Calculated properties

MgBi2O6 (space group P4_2/mnm), S_O center (site 1 of 2), 1 in 24; r²SCAN; substitution energy E_sub: 3.00 eV
(100) HfGa2 surface (space group Cmmm), 5.9 Å film; PBEsol; surface energy: 1.71 J/m²
RbGaPH (space group P3m1); PET-MAD-S 1.6 (machine-learned potential); volume: 21.1 Å³ per atom
BaCa2Au2 (space group Cmc2_1); BEEF-vdW; D(E) averaged from about 0.4 eV below to about 0.4 eV above E_F: 0.725 states/eV per atom
(10-10) Mg6Y2Zr surface (space group P6/mmm), 7.7 Å film; WC; work function Φ: 3.09 eV
Cu4Si (space group I4/m); PBEsol; bulk modulus B: 169 GPa
BaAu4As2, (100) film, about 12 Å thick (on the ordered crystal's own axes), with Ag for the outermost Au; HSE06; calculated energy gap: 0.00 eV
Si2CGe (space group Pmc2_1), Pb_Si center (site 1 of 4), 1 in 16; MACE-MPA-0 (machine-learned potential) (remark: doubtful: it relaxed to a cell whose proportions differ from the given one's by over 8%); substitution energy E_sub: 1.44 eV
(11-20) CsIBr2 surface (space group R-3m), 6.4 Å film; HSE06; average nearest-neighbour interatomic distance: 2.955 angstrom; separation of the film's two opposite outermost atomic planes: 3.867 angstrom; shortest nearest-neighbor distance: 2.708 angstrom
Ca3Ni2Ga3 (space group C2/m), (010) surface, 8.2 Å film; HSE06; calculated energy gap: 0.00 eV
Y5Ge3 (space group P63/mcm), Al substituting for Ge, 1 in 12; SevenNet-l3i5 (machine-learned potential); substitution energy E_sub: 1.30 eV
CaSb2F12, two-dimensional (2D) nanosheet; HSE06; E_vac − E_VBM: 12.50 eV
(111) Cu3Au-type MgPt3 surface, 4.5 Å film; PBEsol (remark: doubtful); D(E) averaged from about 0.2 eV below to about 0.2 eV above E_F: 0.962 states/eV per atom
(110) IrCo2Al surface (space group P4/mmm), 9.2 Å film; LDA (remark: doubtful: it includes the strain energy of another functional's geometry); surface energy: 3.50 J/m²
Zr2PtPdAlGa (space group Amm2); SG4 (remark: doubtful: it includes the strain energy of another functional's geometry); mixing energy relative to Zr2PtPdGa2 and Zr2PtPdAl2 in the P-6m2 structure: 9.533 meV/atom
(100) Ir5Pt surface (space group Cmmm), 7.7 Å film; MS-B86bl; work function Φ: 5.56 eV